DFT results

V3W2Mo3(100) slab [No. 71], 7.7 Å thick
functional: GGA-PBEsol
work function Φ: 4.11 eV

Zr2TiGe2(101) slab [No. 127], 11.6 Å thick
functional: r2SCAN+SOC
work function Φ: 3.71 eV

Zr6PdSe2, (10-10)-cut slab, roughly 13 angstroms thick, using the ordered phase's crystallographic axes
functional: GGA-PBEsol
work function Φ: 3.62 eV

Sr3Ga4(100) slab [No. 71], 8.6 Å thick
functional: r²SCAN
work function Φ: 2.99 eV

RuRh, (10-11) film, about 9 Å thick ({20-21} on the underlying hexagonal axes), with Ni for the outermost Rh
functional: HISS
work function Φ: 4.70 eV

Sc3Pt3CuGe2(10-10) slab [No. 189], 5.7 Å thick
functional: r2SCAN+SOC
work function Φ: 3.88 eV

ZrRhCuSi2(100) slab [No. 119], 7.5 Å thick
functional: BLYP
work function Φ: 4.09 eV

Y2FeCo3 [P63/mmc], (10-10) surface, 8.8 Å film
functional: HISS
remark: doubtful: the cells may be in different spin or electronic states, so their differences needn't come from the stated change
work function Φ: 2.90 eV

MoReS3Te [No. 6], 2D sheet, 5 ML
functional: HSE06+D3(BJ)
remark: doubtful
work function Φ: 3.82 eV

InAu3Sn3(0001) slab [No. 148], 11.9 Å thick
functional: LDA
work function Φ: 4.41 eV

Co3PtPd2(100) slab [No. 12], 5.5 Å thick
functional: HSE12s
work function Φ: 4.20 eV

BaZnSn(11-20) slab [No. 194], 7.0 Å thick
functional: GGA-PBEsol
work function Φ: 3.46 eV